Formula, Symmetry, System, Method, Vacuum work function [eV], expt.
rock-salt TiN(110) surface, "Fm3̄m, No. 225", 8.9 Å thick layer, PBEsol, 3.14, TiN (Fm-3m): work function 4.7 eV